Computed values

Heusler TiRu2Al was studied in SOGGA, where its energy of formation equals -0.72 eV/atom.
Within r2SCAN meta-GGA, Sc2NbSbO8 in Cmmm is found to have a bulk modulus of 199 GPa.
Within PET-OMat-S (machine-learned potential), HfNbMo2N4 in P-3m1 (P-3m1 ordering, 33% unlike pairs) is found to have an energy of formation of -0.79 eV/atom.
Within G0W0+BSE, α-PbO2-type GeO2 is found to have a refractive index at 589 nm with excitons of 2.005. Measurements on GeO2 (amorphous) find a refractive index of 1.607 (at 589 nm).
Within GGA-PBEsol, Ti2Si3 in P-4c2 is found to have an energy of formation of -0.27 eV/atom.
Within SG4, Ga2Sn4BiAs in Aem2 is found to have a density of states within about 0.4 eV of the Fermi level of 0.176 states/eV per atom.
In4NPSb2 in P3m1 (keeping the In4NPAs2 lattice) was studied in GGA-PBEsol, where its density of states within about 0.2 eV of the Fermi level equals 0.182 states/eV per atom.
ZrMoCrN3 in Imm2 was studied in N12, where its volume equals 10.0 Å³/atom.